{"formula": "interstitial H near the interface of amorphous Al2O3 on amorphous SiO2", "case": "2.6 Å into the amorphous Al2O3 from interface 1, bonded to 1 O at charge +1, bonded to 2 Al at charge -1", "xc": "DFT-HSE06", "remark": "one site in one model; a metastable level; includes a wider rearrangement of the stack; the H stays a proton, with its electrons on the stack's own atoms; this method missed its lab check; includes rebonding", "vertical level above valence band of amorphous Al2O3 (charge 0 to +1) [eV]": 1.81, "relaxation energy after the vertical transition (charge 0 to +1) [eV]": 3.04, "mass-weighted displacement ΔQ between the charge states (+1/0) [amu^½ Å]": 11.2}